Task: estimate the r2SCAN result for orthorhombic Sc₂TiNi₃ (Immm).
Answer: formation energy -0.46 eV per atom